Simulation summary

We ran r2SCAN on the (11-20) surface of Sr2IrZn (space group R3m) (10.8 Å film) and found that its mean distance to the nearest neighbour is 2.751 Å, its distance between the film's outermost nuclei is 8.747 Å and its shortest distance between two atoms is 2.418 Å.
When strontium substituting for indium in rhombohedral silver indium diselenide (space group R-3m, No. 166) (1 in every 7 substituted) is calculated with HSE06, the theoretical widest gap near the Fermi level is 0.637 eV and the theoretical gap between filled and empty levels is 0.000 eV. As measured, undoped AgInSe2 (chalcopyrite, I-42d) has a band gap of 1.24 eV (direct).
When the (100) surface of Ir2PdSi2 (space group P4/mbm) (14.0 Å film) is calculated with r2SCAN+SOC, the density of states within about 0.2 eV of the Fermi level is 0.408 states/eV per atom.
When the (110) surface of Au3Cu2Ge (space group P4/mmm) (8.8 Å film) is calculated with SCAN+rVV10 (remark: doubtful: it includes the strain energy of another functional's geometry), the surface energy is 1.1 J/m2.
When neutral interstitial sulfur in monoclinic ordered CdS<sub>0.6</sub>Se<sub>0.4</sub> (space group C2, No. 5) (30-atom host supercell, chemical potentials taken from the elemental phases) is calculated with PBEsol, the formation energy is 1.4 eV.
We ran r2SCAN on a neutral B vacancy in CaLaPt2Ni6B2 (space group P6/mmm) (36-atom cell) and found that its mean outward shift of the defect site's first shell of neighbours is -0.006 Å and its largest shift of a host atom is 0.104 Å.
When monoclinic ordered Mg<sub>2</sub>TiSi<sub>0.5</sub>Ge<sub>0.5</sub>N<sub>4</sub> (space group Pm, No. 6) is calculated with HSE06, the theoretical band gap is 3.9 eV.
When W substituting for Hf in HfZrV4 (space group F-43m) (1 in 4) is calculated with LDA (remark: doubtful: it includes the strain energy of another functional's geometry), the substitution energy is -0.2 eV.
When the (001) surface of Hf3Zr2Ti2N7 (space group C2/m) (13.9 Å film) is calculated with r2SCAN, the density of states within about 0.2 eV of the Fermi level is 0.413 states/eV per atom.
We ran rVV10 on monoclinic ordered TaWSe<sub>3.5</sub>Te<sub>0.5</sub> (space group Pm, No. 6) and found that its bulk modulus is 47 GPa.
When selenium substituting for bromine in α-beryllium bromide (25% Se substitution) is calculated with r2SCAN+D3(BJ), the lattice constant a is 5.119 Å, the lattice constant b is 10.72 Å, the lattice constant c is 5.524 Å and the mean distance from the doped site to its 2 nearest neighbours is 2.193 Å.
When monoclinic Y<sub>2</sub>Hf<sub>4</sub>C<sub>3</sub>N<sub>3</sub> (space group P2/m, No. 10) is calculated with SevenNet-l3i5 (machine-learned potential), the volume is 13 Å³/atom.